LAK on r2SCAN geometries run on amorphous InGaZnO4 of low density (4.75 g/cm³), In atom (neighbours O at 2.05, 2.10, 2.26 and 2.40 Å; H at 1.76 Å; nearest metal Zn at 3.13 Å; 1.76 Å from the defect) at interstitial H (charge -1; as H on metal; nearest metals In at 1.8 Å, Ga at 2.7 Å, Zn at 2.8 Å, Ga at 3.1 Å and In at 3.3 Å) (remark: such values missed their lab check, which had only other elements; a learned potential made the glass; usually not the lowest form at this charge) finished: QCC C_Q for In-115 = -367 MHz, electric field gradient asymmetry parameter = 0.76